Simulation summary

At the rVV10 level, C28H30O2S2 (No. 2) (at 4 GPa) (remark: doubtful: the cell isn't fully relaxed) shows a conduction-band effective mass of 1.07 m_e.